Formula & System & Method & Remark & Gibbs energy of the first transition state relative to the separated reactants (Si-O forms, 25 °C) [kJ/mol] & Gibbs energy of the second transition state relative to the separated reactants (Si-H breaks, 25 °C) [kJ/mol] \\
\hline
Si–H bond cleavage in the silicon cluster model Si(SiH3)2(OH)-H by OH⁻ in aqueous solution & associative pathway, 3 additional explicit waters, etchant concentration 1 mol/L & ωB97M-V/C-PCM//B3LYP-D4 & this method missed its lab check; no saddle was found, so a constrained structure stands in for it & 29.2 & 31.3 \\